Ga6Sb3Se2S in C2/m; r2SCAN (remark: doubtful: the cell and its end members may not have kept one structure); mixing energy relative to Ga2SbSe and Ga2SbS in the R-3m structure: 1.356 meV/atom